Calculated properties

Formula	Symmetry	Functional	Result
CsPbPS4	P2_12_12_1	PBEsol	theoretical Eg (direct) 2.37 eV
RbSn	P4_2/nmc	r²SCAN	theoretical Eg (direct) 1.35 eV
BeF2	I-43m	HSE06	theoretical Eg (direct) 10.45 eV
NiFeS4	P2_1/c	HSE06	theoretical Eg (direct) 2.61 eV; D_calc 4.63 g/cm³